{"compound": "HfZr5N6 (hafnium zirconium nitride)", "space_group": "P-6m2, no. 187", "system": "substitutional Mo impurity at the Zr site (site 1 of 3), substituted fraction x = 1/20", "method": "DFT-PBEsol", "energy of substitution [eV]": 3.04}
{"compound": "TiMoCN", "space_group": "P-3m1", "system": "Sn substituting for Ti (next to 6 N), 1 in 8", "method": "DFT-PBEsol", "energy of substitution [eV]": 5.92}
{"compound": "ZrSnS4 (zirconium tin sulfide)", "space_group": "P21, no. 4", "system": "substitutional vanadium impurity at the Zr site, substituted fraction x = 1/4", "method": "hybrid DFT (HSE06)", "remark": "doubtful: it includes the strain energy of another functional's geometry", "energy of substitution [eV]": 2.63}
{"compound": "Yb-Pd-In compound Yb2Pd2In", "space_group": "P4/mbm, no. 127", "system": "substitutional Mg impurity at the In site, substituted fraction x = 1/6", "method": "DFT (r2SCAN)", "remark": "doubtful", "energy of substitution [eV]": 0.54}
{"compound": "PtNi3Si5 (platinum nickel silicide)", "space_group": "P3m1, no. 156", "system": "substitutional Ga impurity at the Si site (site 5 of 5), substituted fraction x = 1/20", "method": "PET-OMat-S (machine-learned potential)", "energy of substitution [eV]": 0.24}
{"compound": "Mo-Mn-Fe-Ga compound MoMnFeGa", "space_group": "F-43m, no. 216", "system": "substitutional Ge impurity at the Ga site, substituted fraction x = 1/8", "method": "hybrid DFT (HSE06)", "remark": "doubtful: it includes the strain energy of another functional's geometry", "energy of substitution [eV]": 0.14}
{"compound": "Ni-In compound Ni3In", "space_group": "P63/mmc, no. 194", "system": "substitutional Pt impurity at the Ni site, substituted fraction x = 1/18", "method": "vdW-DF-C09", "remark": "doubtful: it includes the strain energy of another functional's geometry", "energy of substitution [eV]": -0.38}
{"compound": "Ca3ZnO (calcium zinc oxide)", "space_group": "R-3m, no. 166", "system": "substitutional F impurity at the O site, substituted fraction x = 1/7", "method": "DFT (LDA)", "remark": "doubtful: it includes the strain energy of another functional's geometry", "energy of substitution [eV]": 0.60}
{"compound": "Sc4Ir7Ge6", "space_group": "Im-3m", "system": "Si substituting for Ge, 1 in 12", "method": "hybrid DFT (HSE06)", "energy of substitution [eV]": -0.63}
{"compound": "In5AlP5Sb", "space_group": "P3m1, no. 156", "system": "substitutional Ge impurity at the P site (site 2 of 5), substituted fraction x = 1/15", "method": "MACE-MPA-0+D3(BJ) (machine-learned potential)", "energy of substitution [eV]": 0.90}
{"compound": "cubic Ti2C", "system": "substitutional La impurity at the Ti site, substituted fraction x = 1/32", "method": "DFT (r2SCAN)", "energy of substitution [eV]": 2.94}
{"compound": "Y2Sc2GaN5 (yttrium scandium gallium nitride)", "space_group": "R-3m, no. 166", "system": "substitutional Pb impurity at the Sc site, substituted fraction x = 1/6", "method": "PET-OMat-S (machine-learned potential)", "energy of substitution [eV]": 6.36}
{"compound": "Pd-Ni-Au-Sn compound Pd6NiAu2Sn6", "space_group": "P3m1, no. 156", "system": "substitutional In impurity at the Sn site (site 4 of 6), substituted fraction x = 1/18", "method": "PET-OMat-S (machine-learned potential)", "energy of substitution [eV]": -0.10}
{"compound": "Mg-Zn-Al compound Mg6ZnAl", "space_group": "P-6m2, no. 187", "system": "substitutional Hg impurity at the Al site, substituted fraction x = 1/6", "method": "hybrid DFT (HSE06)", "remark": "doubtful: it includes the strain energy of another functional's geometry", "energy of substitution [eV]": -0.74}
{"compound": "LiCd2GaSe4 (lithium cadmium gallium selenide)", "space_group": "I-4, no. 82", "system": "substitutional Na impurity at the Li site, substituted fraction x = 1/4", "method": "DFT-PBEsol", "energy of substitution [eV]": 0.61}
{"compound": "Li2BeSiTe4", "space_group": "I-4, no. 82", "system": "substitutional Zn impurity at the Li site (site 1 of 2), substituted fraction x = 1/8", "method": "PET-OMat-S+D3(BJ) (machine-learned potential)", "energy of substitution [eV]": 1.43}
{"compound": "AuGa", "space_group": "Pnma", "system": "Pt substituting for Au, 1 in 16", "method": "hybrid DFT (HSE06)", "energy of substitution [eV]": -1.34}
{"compound": "L12 TaRh3", "space_group": "Pm-3m, no. 221", "system": "substitutional Sn impurity at the Rh site, substituted fraction x = 1/24", "method": "DFT-PBEsol", "energy of substitution [eV]": 0.47}
{"compound": "MgSiO3 ilmenite", "system": "substitutional Zr impurity at the Mg site, substituted fraction x = 1/8", "method": "r2SCAN+D3(BJ)-ATM", "energy of substitution [eV]": 4.44}
{"compound": "CoPt2Ni2", "space_group": "I4mm", "system": "Ag substituting for Pt (next to 4 Co, 4 Ni and 4 Pt), 1 in 10", "method": "MACE-MPA-0 (machine-learned potential)", "energy of substitution [eV]": 0.97}
{"compound": "anti-CdI2-type Ti2O", "system": "substitutional H impurity at the O site, substituted fraction x = 1/9", "method": "DFT (r2SCAN)", "energy of substitution [eV]": 5.20}
{"compound": "ZrTi2TaN4 (zirconium titanium tantalum nitride)", "space_group": "P2/m, no. 10", "system": "substitutional Sb impurity at the Ta site, substituted fraction x = 1/4", "method": "DFT (r2SCAN)", "energy of substitution [eV]": 6.01}
{"compound": "Ba3Zr2PbO9 (barium zirconium lead oxide)", "space_group": "P-3m1, no. 164", "system": "substitutional Ta impurity at the Zr site, substituted fraction x = 1/6", "method": "r2SCAN+rVV10", "energy of substitution [eV]": 1.85}
{"compound": "Y6NiBr10 (yttrium nickel bromide)", "space_group": "P-1, no. 2", "system": "substitutional Se impurity at the Br site (site 4 of 5), substituted fraction x = 1/20", "method": "DFT-PBEsol", "energy of substitution [eV]": 1.00}